crystal	system	theory	remark	E_vac(P+ face) − E_vac(P− face) [eV]
unsupported 6-cation-layer (001) slab cleaved from ferroelectric o-Hf0.5Zr0.5O2 (Pca21)	alternating hafnium and zirconium planes, polar c axis, 2 NH3 taken up for every 26 Å² of each face, faces designated by the polarization as cut	LDA on r2SCAN+rVV10 geometries	not checked against measurements; the film left that phase as it relaxed, and what it became depends on the search; sensitive to the arrangement of H	-1.06
a free-standing (011) film of 8 cation layers cut from polar orthorhombic (Pca21) HfO2	polar axis c, with 1 × (O added as a peroxide) on each face per 37 Å² cell	r2SCAN+rVV10	not checked against measurements; it may have no barrier to the lower form; only metastable	-1.19